VMo8 in I4/mmm
functional: PET-OMAD-S (machine-learned potential)
ΔH_f: -0.05 eV atom⁻¹